Computed values

At the r²SCAN + SOC level, positive charge carriers (holes) in palladium tin sulfide (PdSnS3) (space group C2/m) (remark: The undoped crystal's own electrons and holes change the coefficient by 10 μV/K or more up to 10¹⁸ per cm³ at 900 K, and the second set's often at heavier doping and lower temperature too. Those values hang on the gap, and on giving electrons and holes the same relaxation time. r2SCAN usually makes a gap too narrow. HSE06 gives these bands a gap of 1.97 eV) shows a Seebeck coefficient at 300 K and a carrier concentration of 1e+18 cm⁻³ of 531 μV K⁻¹, a Seebeck coefficient at 300 K and a carrier concentration of 1e+19 cm⁻³ of 334 μV K⁻¹, a Seebeck coefficient at 300 K and a carrier concentration of 1e+20 cm⁻³ of 148 μV K⁻¹ and a Seebeck coefficient at 300 K and a carrier concentration of 1e+21 cm⁻³ of 41 μV K⁻¹.
At the r²SCAN + SOC level, electrons as charge carriers in Hf2ZrNiPd3As4 (space group Pm) (remark: The undoped crystal's own electrons and holes change the coefficient by 10 μV/K or more up to 10²¹ per cm³ at 300 K, up to 10²¹ at 600 K and up to 10²¹ at 900 K, and the second set's often at heavier doping and lower temperature too. Those values hang on the overlap, and on giving electrons and holes the same relaxation time. r2SCAN can close a real gap. HSE06 gives these bands no gap) shows a max. power factor/τ (T = 300 K) of 1.4 ×10¹⁰ W/(m K² s), a max. power factor/τ (T = 600 K) of 4.9 ×10¹⁰ W/(m K² s) and a max. power factor/τ (T = 900 K) of 5.5 ×10¹⁰ W/(m K² s).
According to r²SCAN, Ba2Ta2O7 (space group Cmcm) (at 600 K) has a frequency at 50% cumulative lattice thermal conductivity for 100 nm grains of 113 cm⁻¹ and a frequency at 90% cumulative lattice thermal conductivity for 100 nm grains of 383 cm⁻¹.
At the HSE06 + SOC level, electrons as charge carriers in strontium zinc arsenide (Sr2ZnAs2) (space group Cmc21) shows a max. power factor/τ (T = 300 K) of 3.2 ×10¹⁰ W/(m K² s), a max. power factor/τ (T = 600 K) of 9.6 ×10¹⁰ W/(m K² s) and a max. power factor/τ (T = 900 K) of 19 ×10¹⁰ W/(m K² s).